DFT results

With r2SCAN, we obtain for Pd6Ge2Bi(10-11) [#189] (remark: on the second side of (10−11), with the saddle 0.16 eV below the gas) a dissociative adsorption barrier of gas-phase H2 (r2SCAN) of 0 eV.
Calculations on the (001) surface of Ca4YO5 [I4/mmm] with r2SCAN (remark: on the second side of (001), next to Ca) yield a dissociative adsorption barrier of gas-phase H2 (r2SCAN) of 0.44 eV, a r2SCAN TS energy for H2 dissociation relative to the gas-phase molecule and clean surface of 0.44 eV and a H2 dissociated-state energy with the fragments next to each other (r2SCAN meta-GGA) of -1.28 eV.
Calculations on Lu2CTe(10-14) [#166] with r2SCAN (remark: on (10−14), next to C and Lu) yield a dissociative adsorption barrier of gas-phase H2 (r2SCAN) of 0.16 eV, an activation barrier E_a for H2(ads) dissociation calculated with the r2SCAN functional of 0.33 eV, a r2SCAN TS energy for H2 dissociation relative to the gas-phase molecule and clean surface of 0.16 eV and a H2 dissociated-state energy with the fragments next to each other (r2SCAN meta-GGA) of -0.83 eV.
Calculations on Mo6RaO12(100) [#87] with r2SCAN (remark: on (100), nearest to Mo and O) yield a dissociative adsorption barrier of gas-phase H2 (r2SCAN) of 0.02 eV, an activation barrier E_a for H2(ads) dissociation calculated with the r2SCAN functional of 0.30 eV and a r2SCAN TS energy for H2 dissociation relative to the gas-phase molecule and clean surface of 0.02 eV.
Calculations on Ti3RhSe6(0001) [#162] with r2SCAN (remark: on (0001), with the saddle 0.15 eV below the gas) yield a dissociative adsorption barrier of gas-phase H2 (r2SCAN) of 0 eV.
With r2SCAN, we obtain for the (0001) surface of LiC6 [P6/mmm] (remark: on (0001), next to C and Li) a dissociative adsorption barrier of gas-phase H2 (r2SCAN) of 0.46 eV, an activation barrier E_a for H2(ads) dissociation calculated with the r2SCAN functional of 0.52 eV, a r2SCAN TS energy for H2 dissociation relative to the gas-phase molecule and clean surface of 0.46 eV and a H2 dissociated-state energy with the fragments next to each other (r2SCAN meta-GGA) of -0.84 eV.
With r2SCAN, we obtain for the (001) surface of Ni10Ir5OsTe32 [C2/m] (remark: on (001), next to Ni and Te) a dissociative adsorption barrier of gas-phase H2 (r2SCAN) of 1.23 eV, a r2SCAN TS energy for H2 dissociation relative to the gas-phase molecule and clean surface of 1.23 eV and a H2 dissociated-state energy with the fragments next to each other (r2SCAN meta-GGA) of 0.90 eV.
Calculations on Ac6GeTe5(01-14) [#164] with r2SCAN (remark: on (01−14), next to Ac and Ge) yield a dissociative adsorption barrier of gas-phase H2 (r2SCAN) of 0.34 eV, an activation barrier E_a for H2(ads) dissociation calculated with the r2SCAN functional of 0.47 eV, a r2SCAN TS energy for H2 dissociation relative to the gas-phase molecule and clean surface of 0.34 eV and a H2 dissociated-state energy with the fragments next to each other (r2SCAN meta-GGA) of 0.06 eV.